Simulation summary

Task: estimate the HISS result for the (0 1 0) surface plane of orthorhombic Zn2CdTe3 (space group Imm2) (film thickness 13.2 Å) (remark: doubtful: it includes the strain energy of another functional's geometry).
Answer: surface energy 0.30 J/m^2

Q: What does LDA give for the (1 1 0) surface plane of orthorhombic PbTlBr3 (space group Cmcm) (film thickness 12.4 Å) (remark: doubtful: it includes the strain energy of another functional's geometry)?
A: The surface energy is 0.24 J/m^2.

Task: estimate the PET-OMAD-S (machine-learned potential) result for the (1 1 0) surface plane of cubic GaCuAuSc (space group F-43m) (film thickness 4.5 Å).
Answer: surface energy 1.21 J/m^2

Q: What does HSE06 give for the (0 0 1) surface plane of orthorhombic Ga5ZnLa6 (space group Immm) (film thickness 7.9 Å) (remark: doubtful: it includes the strain energy of another functional's geometry)?
A: The surface energy is 0.97 J/m^2.

Q: What does PET-OMat-S (machine-learned potential) give for the (10-10) surface plane of hexagonal NiPt5 (space group P-62m) (film thickness 12.2 Å)?
A: The surface energy is 1.87 J/m^2.

Q: What does r²SCAN give for the (0 1 0) surface plane of monoclinic In3NAsSb (space group Cm) (film thickness 8.2 Å)?
A: The surface energy is 0.44 J/m^2.

Task: estimate the SOGGA result for the (001) surface of YPdGa (space group Pnma) (15.0 Å film) (remark: doubtful: it includes the strain energy of another functional's geometry).
Answer: surface energy 1.71 J/m^2

Q: What does r²SCAN give for the (100) surface of IrCo4 (space group I4/m) (8.4 Å film)?
A: The surface energy is 2.58 J/m^2.